crystal	system	theory	remark	transition-state energy referenced to the reactants at infinite separation [eV]	activation energy from the adsorbed state [eV]	transition-state energy difference between the inhibited and uninhibited surfaces (inhibited − uninhibited, each at its best site) [eV]	reaction energy before product desorption, relative to the separated reactants [eV]	ΔE_rxn (separated reactants → separated products) [eV]
amorphous SiO2 with 4.1 OH per nm²	reaction O-H* + HfCl4 → O-HfCl3* + HCl at a full inhibitor layer of HCOOH (bound by HCOOH + OH* → CHO2* + H2O; 4.1 per nm²), less one molecule per cell,, 1.45 nm² cell	rev-vdW-DF2//r²SCAN+rVV10	not checked against measurements; one patch of a glass that a learned potential made; the slab has a lower form	-0.27	0.62	0.19	-0.57	-0.21